First-principles data

We ran r2SCAN+U on Al3CrO6 (R32) and found that its density is 4.32 g/cm³ and its energy above competing phases is 13 meV/atom.